crystal	space group	method	volume [Å³/atom]
MoClI3	P63mc, no. 186	HSE06+D3	45.2